When the (11$\bar{2}$0) surface plane of hexagonal NbAl (No. 187) (8.8 Å film) is calculated with DFT-PBEsol, the work function is 3.82 eV.
We ran DFT-PBEsol on a (001)-oriented film of Fe$_2$Co (about 12 Å thick ({110} on the underlying cubic axes), with Mo for the outermost Fe) and found that its work function is 5.17 eV.
We ran DFT-PBE on the (010) surface plane of monoclinic IrPtGeSi (No. 11) (5.5 Å film) and found that its work function is 4.70 eV.
We ran rev-vdW-DF2 on the (10-10) surface of CoNi2Al3 (P-3m1) (17.5 Å film) and found that its work function is 4.62 eV.
We ran r²SCAN+rVV10 on a two-dimensional structure of orthorhombic SnMoS$_4$ (No. 59) (1 layer) and found that its work function is 6.07 eV.
When the (0001) surface plane of hexagonal ScAu$_3$ (No. 194) (7.2 Å film) is calculated with DFT (LDA), the work function is 4.67 eV.
We ran DFT-PBEsol on a (001) film of K (about 8 Å thick, with Pb for the outermost K) and found that its work function is 4.36 eV.
When the (110) surface of beta-LiPb (Pm-3m) (14.9 Å film) is calculated with r²SCAN+D3(BJ), the work function is 3.56 eV.
When the (111) surface plane of Mo (8.1 Å film) is calculated with DFT-PBE, the work function is 4.01 eV. In experiments on it, the work function is 4.55 eV (bcc, single crystal, (111) face).
We ran PBE+D3(BJ) on a two-dimensional structure of tetragonal CuSnO$_2$ (No. 99) (1 layer) and found that its work function is 5.09 eV.
We ran DFT-PBEsol on the (110) surface of ZrTiN2 (P4/mmm) (4.4 Å film) and found that its work function is 1.97 eV.
We ran DFT-PBEsol on the (100) surface plane of tetragonal NbNiAl$_2$ (No. 119) (7.5 Å film) and found that its work function is 4.05 eV.
When the (010) surface plane of monoclinic Pb$_3$Se$_2$Te (No. 15) (6.6 Å film) is calculated with rev-vdW-DF2, the work function is 4.64 eV.
We ran DFT-PBEsol on the (11$\bar{2}$0) surface plane of rhombohedral Ti$_2$N (No. 166) (4.5 Å film) and found that its work function is 3.34 eV.
We ran DFT-PBEsol on the (11$\bar{2}$0) surface plane of trigonal Ge$_4$Si$_3$C (No. 156) (7.5 Å film) and found that its work function is 4.57 eV.
When the (001) surface plane of α-Sr$_2$VO$_4$ (No. 139) (6.3 Å film) is calculated with hybrid DFT (HSE06) (remark: doubtful: this k-mesh is coarse for a metal), the work function is 2.22 eV.
When the (100) surface plane of tetragonal PdAg$_3$ (No. 139) (4.1 Å film) is calculated with revPBE, the work function is 4.43 eV.
We ran DFT-PBE on the (100) surface of NiFe (P4/nmm) (3.7 Å film) and found that its work function is 4.26 eV.
We ran DFT-PBEsol on a (10$\bar{1}$0)-oriented film of Ti$_2$Ga (about 8 Å thick) and found that its work function is 3.93 eV.
We ran DFT-PBEsol on the (10$\bar{1}$1) surface plane of rhombohedral RhPd (No. 166) (7.0 Å film) and found that its work function is 5.10 eV.
We ran DFT (LDA) on the (0001) surface plane of hcp Co (14.1 Å film) and found that its work function is 5.01 eV. In the lab, the (0001) surface of Co (P63/mmc) shows a work function of 5.2 eV (single crystal, (0001) face, angle-resolved photoemission).
We ran DFT-PBEsol on the (11$\bar{2}$0) surface plane of trigonal VNbN$_2$ (No. 156) (7.8 Å film) and found that its work function is 3.96 eV.
We ran DFT-PBEsol on the (100) surface plane of orthorhombic TiIrO$_4$ (No. 65) (6.4 Å film) and found that its work function is 5.70 eV.
When the (010) surface plane of monoclinic ordered NiGe$_{0.5}$Si$_{0.5}$ (No. 11) (3.4 Å film) is calculated with WC, the work function is 4.52 eV.
When the (100) surface plane of orthorhombic PdNiSi$_2$ (No. 31) (8.5 Å film) is calculated with DFT-PBE, the work function is 4.58 eV.
When the (010) surface of V3Ga (Cmmm) (4.2 Å film) is calculated with r²SCAN+rVV10, the work function is 4.63 eV.
When the (110) surface plane of tetragonal ordered CoGa$_{0.5}$Al$_{0.5}$ (No. 123) (8.0 Å film) is calculated with DFT (LDA), the work function is 4.95 eV.
We ran DFT (LDA) on a two-dimensional structure of trigonal ZrTe$_2$ (No. 164) (4 layers) and found that its work function is 5.13 eV.
When the (11$\bar{2}$0) surface plane of rhombohedral NiAgAl$_2$ (No. 166) (4.2 Å film) is calculated with DFT-PBE, the work function is 4.39 eV.
When Cl at the Se position (next to 1 Pt and 2 Zr) in a sheet of ZrPtS$_2$Se$_2$ (12.5% Cl) is calculated with DFT-PBEsol (remark: doubtful), the work function is 5.87 eV.
When the (110) surface of ThSi2-type BaGe2 (I41/amd) (8.4 Å film) is calculated with DFT-PBE, the work function is 2.79 eV.
When the (100) surface plane of tetragonal Zr$_3$Ga$_2$ (No. 127) (7.3 Å film) is calculated with DFT (LDA), the work function is 4.01 eV.